Calculated properties

In3Ga2As4Bi in #160 by PET-OMAD-S (machine-learned potential) -> V/N 28 Å3/atom
TaWV2Ge2 in P4mm by LDA -> V/N 14 Å3/atom